Calculated properties

At the r²SCAN+rVV10 level, a free-standing α-Al2O3(0001) slab (corundum, R-3c) with 7 cation layers (hkl for a, b, c = 4.8, 4.8, 13.0 Å, (2×2) lateral supercell, no adsorbates, 1 Sc_Al in each 78 Å² surface cell, dopants mid-film) (remark: not checked against measurements) shows a mean effective co-ordination number of scandium of 5.7, a mean Sc bond distance of 2.027 Å, a mean Bader charge qB of scandium of 2.07 e and a change in bond vectors far from the dopant atoms (mean) of 0.01 Å.